We ran HLE17 on tetragonal Br5Cs2HfI in I4mm (remark: doubtful) and found that its direction-averaged hole mass mh (harmonic mean) is 1.464 m_0.